PBE gives a (001)-oriented surface of Ni3Al4 in C2/m (4.6 Å thick film) a mean NN distance of 2.375 Å, a distance between the top and bottom atomic planes of the slab of 2.981 Å and a shortest interatomic contact of 2.362 Å.